Computed values

## Si–N bond scission in aqueous Si(CH3)(OH)2-NHSiH3, a molecular model of SiCN, by H2O with the aid of NH3, 3 extra explicit H2O, [etchant] = 1 M, associative pathway
ωB97M-V/SMD//B3LYP-D4 results
remark: this method missed its lab check
free energy of the pre-reaction complex with respect to the isolated reactants at 25 °C: 30.4 kJ mol⁻¹
activation free energy ΔG‡ from the isolated reactants to TS1 at 25 °C (H transfer with formation of the Si-O bond): 66.8 kJ mol⁻¹
free energy of intermediate 1 (adduct) at 25 °C with respect to the separated reactants: 66.7 kJ mol⁻¹
free energy of the hydrogen-transfer transition state TS2 with respect to the isolated reactants at 25 °C: 80.7 kJ mol⁻¹
G_rel of intermediate 2 (adduct, 25 °C, reference: reactants at infinite separation): 41.6 kJ mol⁻¹
Gibbs free energy change from the separated reactants to the product complex at 25 °C: -12.5 kJ mol⁻¹

## cubic scandium oxide, silicon dopant on an oxygen site
r2SCAN with HSE06 band edges results
remark: a charge may not be stable; the host's gap may be too narrow
(0/-1) charge transition level above the VBM: 4.64 eV
(0/-1) charge transition level below the CBM: 1.05 eV
(-1/-2) charge transition level above the VBM: 4.85 eV
(-1/-2) charge transition level below the CBM: 0.84 eV

## clean Cu(111), C atom (in C6H6N; bonded to H and 2 C; one of 4 alike) of the adsorbed product of the step aniline → NHPh* + H* (aniline dissociates at a bond to H), coverage 1.14 × 10¹⁴ cm⁻²
RPBE ΔSCF on r2SCAN+rVV10 geometries results
remark: not checked against measurements; the product may have lower forms
core-level C 1s binding-energy shift (relative to C bonded to H and 2 C in gaseous aniline, C-C 1.39 to 1.40 Å, after adding the adsorbate-free surface's work function): -1.02 eV

## Al2O3 film on the GaN(0001) substrate, Ga atom (bonded to 1 O at 1.89 Å and 3 N at 1.95 to 1.96 Å; 2.3 Å from the defect's centre; 0.7 Å into the GaN from the interface at the Ga face (0001) of GaN) at interstitial H (charge +1; 2.2 Å into the GaN from the interface at the Ga face (0001) of GaN) in a stack
r2SCAN ΔSCF on HSE06 geometries results
remark: atoms' shifts narrowly missed their lab check; one small model of the interface; the glass has partly ordered
Ga 2p binding energy shift with respect to the same atom without the defect: 0.40 eV

## first reaction intermediate formed when H3PO4 breaks the Hf-O bond of Hf(OH)F2-OHf(OH)3 (a model cluster for HfO2) in water, 3 further explicit waters, etchant at 1 mol/L, a path on which the metal first binds the new group; at this point: with the bond whole and a new group other than water on the metal
ωB97M-V/SMD//B3LYP-D4 results
Hf-O Wiberg bond order (bond to the leaving group): 0.47
q_IAO(central Hf): 1.83 e
intrinsic atomic orbital (IAO) charge of the departing oxygen: -0.82 e

## polar Pca2₁ phase of Hf0.5Zr0.5O2 with 12.5 cat.% Tb and compensating vacancies on 3.12% of O sites, 0 GPa, one Hf14Zr14Tb4O62 quasirandom supercell, spatially uniform +P to −P switching, cross-plane oxygen motion through Pbcm
r²SCAN results
remark: the same calculation in r2SCAN+rVV10 missed its lab check; real films switch at far lower fields
intrinsic coercive field from the maximum slope of the switching path, forward: 21.9 MV/cm
E_c,int from the path's maximum slope, backward direction: 29.5 MV/cm

## ordered Hf0.5Zr0.5O2 (space group Pc), defect pair of a missing hafnium atom and a tantalum dopant on a hafnium site, polar orthorhombic phase, Hf and Zr in alternate (001) planes, charge -1, atom: O with 1 O at 1.48 Å and 1 Zr at 2.14 Å, 1.7 Å from the defect
PBEsol ΔSCF on r2SCAN geometries results
remark: such values missed their lab check
O 1s core-level shift relative to the same site in the perfect crystal: 1.14 eV
O 1s core-level binding energy shift relative to the average over O sites in the perfect crystal: 0.91 eV

## chlorine incorporated in place of oxygen in an amorphous Ga-Zn-O network (Ga-to-Zn ratio of 1 to 2), O site, first coordination shell in the undefected structure: 2 Ga (1.86, 1.88 Å) + 1 Zn (1.96 Å)
r²SCAN results
remark: a learned potential made the glass; not checked against measurements; one site in one model; includes a lasting rearrangement of the glass
energy change on filling the oxygen vacancy from ½Cl2 (charge 0 before and +1 after, Fermi level at the conduction band edge, negative if favourable): -2.26 eV
energy change on filling the oxygen vacancy from ½Cl2 (charge +2 before and +1 after, Fermi level at the conduction band edge, negative if favourable): -2.75 eV

## amorphous Ga2O3, O atom (bonded to 3 Ga at 1.79 to 1.98 Å), defect-free, melt-quenched sample 6
r²SCAN results
remark: such values missed their lab check; a learned potential made the glass
NQCC C_Q for ¹⁷O: 5.09 MHz
electric field gradient asymmetry parameter: 0.28

## Al(CH3CH(CH2)CH3)2Cl adsorbed on Al-terminated Ni2Al3(10-11)
r2SCAN+rVV10//rev-vdW-DF2 results
remark: the same calculation in rev-vdW-DF2 missed its lab check on binding energies
harmonic Gibbs free energy of adsorption at 10 Pa and 200 °C: -0.68 eV
harmonic Gibbs free energy of adsorption at 10 Pa and 300 °C: -0.39 eV
harmonic Gibbs free energy of adsorption at 10 Pa and 400 °C: -0.10 eV

## wurtzite GaN with Zn on 16.7% of the cation sites and Hf on 16.7% of the cation sites, (0001) film at -2% biaxial strain, one quasi-random Ga32Zn8Hf8N48 cell, lowest unconstrained path found for polarization reversal in 48 formula units
PBEsol results
remark: not checked against measurements
ferroelectric switching barrier: 98.9 meV per formula unit

## *Ir(CH2CHCH2)3 → *Ir(CH2CHCH2)2(CH2CHCH) + *H over Ir(100)
optB88-vdW//rev-vdW-DF2 results
remark: this method puts whole depositions too far uphill
reaction energy relative to isolated adsorbed species, without coadsorbate interactions: -3.63 eV

## iridium monosilicide (space group Pnma), Li impurity, chemical-potential range limited by precipitation of the pure elements or by vacancies forming spontaneously, without other compounds as competing phases
RPBE on r2SCAN geometries results
remark: not checked against measurements
Ir-rich equilibrium activation enthalpy of interstitial diffusion, with its most stable site as the zero of energy: 1.44 eV
Si-rich equilibrium activation enthalpy of interstitial diffusion, with its most stable site as the zero of energy: 2.77 eV

## alpha-cristobalite SiO2 (101) surface carrying 4.9 × 10¹⁴ single silanols/cm², band of the Hf-Cl stretch of Cl bonded to Hf (2 modes per cell) at the reacting site after the step O-HfCl3* + MeNH2 → O-HfCl2(NHMe)* + HCl (earlier: HfCl4 binds at O-H and loses Cl as HCl), in-plane cell area of 1.6 nm²
rev-vdW-DF2 results
remark: the product may have lower forms
d_avg of the bonds involved in the stretching mode: 2.371 angstrom

## silicon carbide (space group P6_3mc), polytype 6H, tensile axis [0001], other σ_ij = 0
r²SCAN results
relative change in volume ΔV/V_0 under 15% tensile strain: 14.1 %
relative change in volume ΔV/V_0 under 15.7% tensile strain: 14.8 %
relative change in volume ΔV/V_0 under 16.2% tensile strain: 15.3 %
relative change in volume ΔV/V_0 under 16.9% tensile strain: 16.0 %
relative change in volume ΔV/V_0 under 17.5% tensile strain: 16.7 %

## Tl-substituted Si3Ge (P-4m2, 6.25% of Ge atoms replaced, dopant density 7.5×10²⁰ cm⁻³), neutral dopants arranged periodically in an ordered alloy, fixed undoped r2SCAN cell, without spin-orbit interaction
LAK on r2SCAN geometries results
remark: the same calculation in HSE06 missed its lab check
optical (conductivity) effective mass of holes in the c direction (undoped host, RBA, same carrier density): 0.359 m₀
optical mass m*_opt normal to c (undoped host, rigid bands, same hole concentration): 0.358 m₀

## fluorinated monoclinic HfO2(001), with 7.6 bridging F per nm², surface Hf atom (bonded to 4 O and 2 F, and to Cl of the adsorbate; 0.9 Å below the adsorbate-free surface's top heavy atom) beside reacted SiCl4 (split into Cl3Si (on Hf and O) and Cl (on Hf)), coverage 0.95 per nm²
r2SCAN ΔSCF on r2SCAN+rVV10 geometries results
remark: its lab check passed, but had no case like this; one of several forms of this termination; the surface is metastable, as it has a lower form; other products may be lower; less sure for a transition metal in a compound
ΔBE(Hf 4f7/2) vs. the substrate peak: 0.62 eV
initial-state part of BE(Hf 4f7/2) − BE(substrate Hf 4f7/2): 0.45 eV
ΔBE_final(Hf 4f7/2) vs. substrate peak: 0.17 eV

## aqueous equilibrium [Ce(H2O)9]⁴⁺ + C2H4O7P2⁴⁻ ⇌ [Ce(C2H5O7P2)(OH)(H2O)4] + 4 H2O, ligand, in any protonation state: 1-hydroxyethane-1,1-diphosphonate
ωB97M-V/SMD//B3LYP-D4 with no outer waters results
remark: this method missed its lab check; the method's mean absolute error on like measurements is 9.3 log units
decadic logarithm of the complexation constant at 25 °C: 59.7
standard reaction free energy ΔG° at 25 °C: -340.9 kJ mol⁻¹

## reaction Ni2Al3(s) + Ni(CH2CHCH2)Cp(g) → 3 NiAl(s) + 11/2 C(s) + 5/2 CH4(g)
RPBE//rev-vdW-DF2 results
remark: this method missed its lab check, putting depositions too far uphill
E_elec(products) − E_elec(reactants): -4.42 eV
Δ_rG at 200 °C, p_i = 1 bar for every gas: -5.21 eV
Δ_rG at 300 °C, p_i = 1 bar for every gas: -5.36 eV
Δ_rG at 400 °C, p_i = 1 bar for every gas: -5.50 eV

## YAG (YAG) (space group Ia-3d), iron dopant on an yttrium site
DD-RSH-CAM results
remark: less sure for a partly filled d or f shell; the host's gap may be too wide; this method missed its lab check
(+1/0) charge transition level above the VBM: 2.02 eV
(+1/0) charge transition level below the CBM: 6.06 eV
(0/-1) charge transition level above the VBM: 4.52 eV
(0/-1) charge transition level below the CBM: 3.56 eV

## cyclo-C(CH)CHCHCHCH adsorbed on Rh(100)
optB88-vdW//rev-vdW-DF2 results
remark: the same calculation in rev-vdW-DF2 missed its lab check
formation energy ΔE_f with respect to gaseous CH4 and H2: 4.74 eV

## amorphous oxide of In and Zn in the atomic ratio 1:1, O atom (bonded to 2 In and 2 Zn; 3.35 Å from the defect) (the higher in coupling of 2 such) at an O vacancy (charge 0; the missing O was bonded to 1 In and 2 Zn; nearest metals Zn at 1.7 Å, In at 1.8 Å, Zn at 2.3 Å, Zn at 3.4 Å and Zn at 3.5 Å)
r²SCAN results
remark: such values missed their lab check; a learned potential made the glass; the structure isn't a minimum in HSE06
NQCC C_Q for ¹⁷O: 2.76 MHz
electric field gradient asymmetry parameter: 0.65

## MoN (space group Pnma), F migration by the interstitial mechanism
PBEsol on rescaled r2SCAN geometries results
remark: not checked against measurements; the small cell strains the saddle, raising its energy
migration energy for three-dimensional diffusion excluding zero-point energy: 2.69 eV
3D diffusion barrier with r2SCAN zero-point correction: 2.67 eV

## Pt atom inserted into amorphous Ta39Al14N47, atom relaxed after insertion at the largest voids, unweighted mean over sites
r²SCAN results
remark: a learned potential made the glass
Q_B(Pt) at the TS of the lowest-E_a hop: -1.65 e
Bader volume of Pt at the saddle point of the lowest-barrier hop: 23.7 Å³
magnetic moment of Pt at the saddle point of the lowest-barrier hop: 0 μ_B
distance from Pt to its nearest atom at the easiest hop's saddle: 2.36 angstrom

## clean Ru(0001), band of the antisymmetric W-F stretch of F bonded to Ru and W (one mode per cell) at the reacting site before the step WF4* → WF3* + F* (earlier: WF6 dissociates at its bond to F, then the fragment gives F to the face), in-plane cell area of 1.0 nm²
rev-vdW-DF2 results
remark: such values missed their lab check in r2SCAN+rVV10
harmonic vibrational wavenumber ν̃: 495 cm^-1

## rhombohedral lanthanum aluminate, missing aluminum atom, net magnetization 2 μB (q = +1), 1 μB (q = 0), metastable geometry for q = 0
r²SCAN results
remark: the same atoms are lower as another defect; such energies were too low in their lab check
photon energy of vertical emission on electron capture at charge +1, if radiative: 3.30 eV
vertical photoionisation energy for hole release from charge state +1: 1.09 eV

## h-boron nitride, defect pair of a missing nitrogen atom and a carbon dopant on a boron site, at the measured lattice, charge -1, spin 1/2, about C1 symmetry, nucleus: B with 2 N at 1.41 to 1.45 Å and 1 C at 1.55 Å, 1.55 Å from the atom with the most spin
HSE06 results
remark: this charge is never the stable one; in a test radical the isotropic part was over 25% off the all-electron value
isotropic component of the boron-11 hyperfine interaction: -17.9 MHz
¹¹B anisotropic hyperfine constant b (A∥ = a + 2b): 3.39 MHz

## P_ad on NiAl(110) (mixed Al/Ni termination), 1.4 P atoms per nm², energetically preferred site
rev-vdW-DF2 results
P z-coordinate relative to the top atoms of the clean slab (positive towards vacuum): 1.38 angstrom
nearest P–Ni separation: 2.23 angstrom
nearest P–Al separation: 2.47 angstrom
atoms-in-molecules (AIM) charge of phosphorus: -0.95 e

## thermal ALD of CuAl2 on Al/Cu-terminated θ-CuAl2(101) from Cu(hfac)(vtms), then Al(CH3)3, doses: 10 Pa for 2 s then 100 Pa for 10 s, with 5 s purges, hfac: hexafluoroacetylacetonate, vtms: vinyltrimethylsilane, SiC5H12
a mean-field microkinetic model on optB88-vdW//rev-vdW-DF2 (worse than guessing on published processes) results
remark: this model missed its lab check; the precursor already loosens a ligand as it lands; the model has no sink for the precursor's carbon, so any that stays limits growth; saturation is unsure, as dense layers rebuild the surface; no growth of CuAl2, with solid AlF3 favoured; that may be false, as this functional puts deposition too far uphill
net Al growth per cycle at 100 °C: 0.00 atoms/nm²
net Cu growth per cycle at 100 °C: 0.00 atoms/nm²

## the reaction Mo(NH3)Cl5* → Mo(HCl)(NH2)Cl4* on Mo/N-terminated β-Mo2N(001)
harmonic transition-state theory on RPBE//rev-vdW-DF2 results
remark: only an estimate, as no saddle converged
log₁₀ of the forward rate constant k_f (s⁻¹) at 200 °C: -5.4
log₁₀ of the forward rate constant k_f (s⁻¹) at 300 °C: -2.3
log₁₀ of the forward rate constant k_f (s⁻¹) at 400 °C: -0.1
300 °C reverse rate constant, log10(k/s⁻¹): 6.7

## N interstitial near the amorphous HfO2/amorphous InGaZn4O7 interface, 0.6 Å into the amorphous HfO2 from interface 2, bonded to 3 O at charge +5, bonded to 1 Hf + 1 In + 1 O + 1 Zn at charge -1
HSE06 results
remark: one site in one model; includes a wider rearrangement of the stack; not converged with the cell's size; its depth differs with its charge; this method missed its lab check
ε(+4/+3) − E_VBM, a-HfO2: 1.46 eV
depth of the (+4/+3) defect level below the conduction band edge of amorphous HfO2: 4.09 eV
ε(+3/+2) − E_VBM, a-InGaZn4O7: 2.13 eV
depth of the (+3/+2) defect level below the conduction band edge of amorphous InGaZn4O7: 0.34 eV
ε(+3/+2) − E_VBM, a-HfO2: 2.14 eV
depth of the (+3/+2) defect level below the conduction band edge of amorphous HfO2: 3.42 eV

## amorphous oxide of In and Zn in the atomic ratio 1:5, O atom (bonded to 1 In and 2 Zn; to 1 In and 3 Zn without the defect; 1.47 Å from the defect) at interstitial H (charge +1; as a hydroxyl; nearest metals Zn at 2.3 Å, Zn at 2.3 Å, Zn at 2.6 Å, Zn at 2.6 Å and Zn at 2.7 Å)
LAK on r2SCAN geometries results
remark: such values missed their lab check; a learned potential made the glass
NQCC C_Q for ¹⁷O: 2.06 MHz